First-principles data

Task: estimate the r2SCAN+rVV10 result for La (111)/Ti5Si3 (10−10) (Mn5Si3 structure).
Answer: W_sep 2.70 J/m^2, adhesion energy W_ad (capped at twice the metal's surface energy) 1.70 J/m^2, Young–Dupré contact angle 0 deg and interfacial separation 2.30 Å

Q: What does r2SCAN+rVV10 with HSE06 band edges give for P4/mmm MnIr(110) on P-6m2 InSe(0001) (remark: this method failed a lab check: a barrier's change between two metals on one substrate)?
A: The E_c − E_F at the interface is 0.07 eV and the E_F − E_v at the interface is 1.03 eV.

Q: What does r2SCAN with HSE06 band edges give for the AlGaAs2 (001)–Pd5B2 interface (remark: this method failed its lab check)?
A: The E_c − E_F at the interface is 1.02 eV and the E_F − E_v at the interface is 0.72 eV.

Q: What does r2SCAN+rVV10 give for Pnma PtSi(101) on P63/m PrBr3(10-10) (remark: this method failed a lab check: work of separation)?
A: The W_sep is 0.40 J/m^2.

Q: What does r2SCAN+rVV10 give for rhombohedral Sb2Te3 (0001) deposited on tetragonal ZnF2 (101)?
A: The W_sep is 0.30 J/m^2, the shortest interatomic distance across the interface is 3.00 Å and the interface dipole potential is -0.59 eV.

Task: estimate the r2SCAN+rVV10 with HSE06 band edges result for orthorhombic BaCl2 (001) covered by cubic LaRu2 (111) (remark: this method failed a lab check: a barrier's change between two metals on one substrate).
Answer: E_c − E_F at the interface 1.37 eV and E_F − E_v at the interface 4.88 eV

Task: estimate the r2SCAN+rVV10 result for Fm-3m NdSe(100) on I4/m Ba2CaWO6(110).
Answer: shortest interatomic distance across the interface 2.55 Å and interface dipole potential 0.28 eV

Q: What does r2SCAN+rVV10 give for tetragonal Ti5Si4 (001) deposited on rhombohedral Bi (01-12)?
A: The W_sep is 1.65 J/m^2, the shortest interatomic distance across the interface is 2.76 Å and the ΔΦ (Ti5Si4 relative to Bi) is -0.55 eV.

Q: What does r2SCAN with HSE06 band edges give for Nb3Rh on c-BN(110) (remark: this method failed its lab check)?
A: The E_c − E_F at the interface is 2.81 eV and the E_F − E_v at the interface is 2.98 eV.

Q: What does r2SCAN with HSE06 band edges give for crystalline Nb3TiC4 on a-HfO2 (remark: a learned potential made the glass; doubtful)?
A: The E_F − E_v at the interface is 3.908 eV.

Q: What does r2SCAN+rVV10 with HSE06 band edges give for rhombohedral Ba2NF (10-14) with a spinel ZnCr2O4 (100) overlayer?
A: The valence-band edge of ZnCr2O4 above that of Ba2NF is -1.64 eV and the conduction-band edge of ZnCr2O4 above that of Ba2NF is 0.78 eV.

Q: What does r2SCAN+rVV10 give for tetragonal AgAlS2 (103) with a tetragonal AgInS2 (103) overlayer (remark: not checked against measurements)?
A: The valence-band edge of AgInS2 above that of AgAlS2 is 0.30 eV and the conduction-band edge of AgInS2 above that of AgAlS2 is -1.43 eV.